Computed values

Calculations on the band of the N-H stretch of NH bonded to Mo and N (mixed with the antisymmetric N-H stretch of hydrogen-bonded NH2 bonded to N; one mode per cell) at the reacting site after the step N-MoF5* + N2H4 → N-MoF4(NHNH2)* + HF (earlier: MoF6 binds at N-H and loses F as HF; one surface proton had also moved) on (0001) surface of β-Si3N4 bearing 6.0 NH2 and 6.0 NH per square nanometer (1.5 nm² cell) with DFT-PBEsol (remark: the product may have lower forms) yield a mean length of the stretching bonds of 1.023 Å.